First-principles data

Crystal & Symmetry & experimental value & Theory & Remark & Result \\
\hline
KBiO2 & R-3m & - & SevenNet-0 (machine-learned potential) & - & Voigt–Reuss–Hill shear modulus 31.01 GPa; Young's modulus E in the Hill approximation 78.80 GPa; elastic stiffness constant C$_{11}$ 112.8 GPa; elastic stiffness constant C$_{12}$ 35.65 GPa; elastic stiffness constant C$_{13}$ 31.74 GPa; elastic stiffness constant C$_{33}$ 93.81 GPa \\
zinc-blende SiGe & F$\bar{4}$3m & - & DFT-PBE & - & Voigt–Reuss–Hill shear modulus 55.98 GPa; Young's modulus E in the Hill approximation 134.1 GPa; E − E(R$\bar{3}$m) 3.48 meV per atom \\
Zr3Si3N8 & P-6 & - & PET-MAD-S 1.6+D3(BJ) (machine-learned potential) & - & Voigt–Reuss–Hill shear modulus 37.91 GPa; Young's modulus E in the Hill approximation 102.2 GPa; elastic stiffness constant C$_{11}$ 141.2 GPa; elastic stiffness constant C$_{12}$ 99.34 GPa; elastic stiffness constant C$_{13}$ 59.31 GPa; elastic stiffness constant C$_{33}$ 323.0 GPa \\
Cd$_4$BeSe$_2$Te$_3$ & Imm2 & - & PET-OMAD-S (machine-learned potential) & - & Voigt–Reuss–Hill shear modulus 16.68 GPa; Young's modulus E in the Hill approximation 44.78 GPa; Poisson's ratio (Voigt–Reuss–Hill average) 0.343; polycrystalline P-wave velocity 3.499 km s⁻¹; transverse sound velocity v$_t$ of the polycrystalline aggregate 1.712 km s⁻¹; Debye temperature from elastic constants 186.0 K \\
c-zirconia & - & Young's modulus 200 GPa (cubic, ceramic, 293 K), C11 410 GPa (cubic, single crystal), C12 110 GPa (cubic, single crystal, Y2O3-stabilised, 4-20 wt% Y2O3), C44 60 GPa (cubic, single crystal); ZrO2 (monoclinic, P21/c): shear modulus 96.5 GPa & DFT-PBE & - & Voigt–Reuss–Hill shear modulus 116.3 GPa; Young's modulus E in the Hill approximation 300.1 GPa; elastic stiffness constant C$_{11}$ 529.9 GPa; elastic stiffness constant C$_{12}$ 92.82 GPa; elastic stiffness constant C$_{44}$ 74.11 GPa \\
Cs$_2$Sn$_2$Cl$_3$Br$_3$ & P4mm & - & PET-OMAD-S+D3(BJ) (machine-learned potential) & - & Voigt–Reuss–Hill shear modulus 10.38 GPa; Young's modulus E in the Hill approximation 27.28 GPa; elastic stiffness constant C$_{11}$ 60.52 GPa; elastic stiffness constant C$_{12}$ 6.27 GPa; elastic stiffness constant C$_{13}$ 6.31 GPa; elastic stiffness constant C$_{33}$ 61.32 GPa \\
In$_4$PAs$_2$Sb & Cm & - & PET-OMat-S (machine-learned potential) & - & Voigt–Reuss–Hill shear modulus 24.13 GPa; Young's modulus E in the Hill approximation 61.63 GPa \\
FeNiO$_2$ & P4/mmm & - & MACE-MPA-0 (machine-learned potential) & - & Voigt–Reuss–Hill shear modulus 69.65 GPa; Young's modulus E in the Hill approximation 187.0 GPa; elastic stiffness constant C$_{11}$ 291.4 GPa; elastic stiffness constant C$_{12}$ 140.3 GPa; elastic stiffness constant C$_{13}$ 159.6 GPa; elastic stiffness constant C$_{33}$ 275.8 GPa \\
Sr$_2$ZrSnO$_6$ & Amm2 & - & MACE-MPA-0 (machine-learned potential) & - & Voigt–Reuss–Hill shear modulus 52.62 GPa; Young's modulus E in the Hill approximation 139.6 GPa; Poisson's ratio (Voigt–Reuss–Hill average) 0.327; polycrystalline P-wave velocity 6.058 km s⁻¹; transverse sound velocity v$_t$ of the polycrystalline aggregate 3.074 km s⁻¹; Debye temperature from elastic constants 422.1 K \\
PtIrGeSi & Pm & - & PET-OMat-S (machine-learned potential) & - & Voigt–Reuss–Hill shear modulus 72.86 GPa; Young's modulus E in the Hill approximation 192.1 GPa \\
CoAg$_2$Cu$_5$ & P3m1 & - & EAM (force field) & - & Voigt–Reuss–Hill shear modulus 28.43 GPa; Young's modulus E in the Hill approximation 79.12 GPa; elastic stiffness constant C$_{11}$ 154.2 GPa; elastic stiffness constant C$_{12}$ 110.1 GPa; elastic stiffness constant C$_{13}$ 89.77 GPa; elastic stiffness constant C$_{33}$ 212.8 GPa \\
Sn$_2$GeSiO$_8$ & C2/m & - & SevenNet-l3i5 (machine-learned potential) & - & Voigt–Reuss–Hill shear modulus 102.9 GPa; Young's modulus E in the Hill approximation 259.9 GPa; highest Γ-point phonon frequency of the simulation cell 812.6 1/cm; total energy with respect to the P2/m-ordered phase -10.86 meV per atom; Poisson's ratio (Voigt–Reuss–Hill average) 0.263; polycrystalline P-wave velocity 7.273 km s⁻¹ \\
Ru$_2$NiCu & Cm & - & PET-OMat-S (machine-learned potential) & - & Voigt–Reuss–Hill shear modulus 75.99 GPa; Young's modulus E in the Hill approximation 204.8 GPa; Poisson's ratio (Voigt–Reuss–Hill average) 0.347; polycrystalline P-wave velocity 5.525 km s⁻¹; transverse sound velocity v$_t$ of the polycrystalline aggregate 2.673 km s⁻¹; Debye temperature from elastic constants 383.8 K \\
Ge$_3$C & P$\bar{4}$m2 & - & MACE-MPA-0 (machine-learned potential) & doubtful: it relaxed to a cell whose proportions differ from the given one's by over 8% & Voigt–Reuss–Hill shear modulus 37.44 GPa; Young's modulus E in the Hill approximation 102.6 GPa; elastic stiffness constant C$_{11}$ 173.4 GPa; elastic stiffness constant C$_{12}$ 94.75 GPa; elastic stiffness constant C$_{13}$ 116.1 GPa; elastic stiffness constant C$_{33}$ 195.8 GPa \\
Mg2GeSiO6 & R3 & - & rigid-ion Morse (force field) & - & Voigt–Reuss–Hill shear modulus 88.34 GPa; Young's modulus E in the Hill approximation 230.1 GPa; elastic stiffness constant C$_{11}$ 382.2 GPa; elastic stiffness constant C$_{12}$ 158.6 GPa; elastic stiffness constant C$_{13}$ 88.73 GPa; elastic stiffness constant C$_{33}$ 327.3 GPa \\
ZrSiC$_2$ & P3m1 & - & SevenNet-0 (machine-learned potential) & - & Voigt–Reuss–Hill shear modulus 60.02 GPa; Young's modulus E in the Hill approximation 162.3 GPa; elastic stiffness constant C$_{11}$ 290.6 GPa; elastic stiffness constant C$_{12}$ 143.0 GPa; elastic stiffness constant C$_{13}$ 126.2 GPa; elastic stiffness constant C$_{33}$ 273.6 GPa \\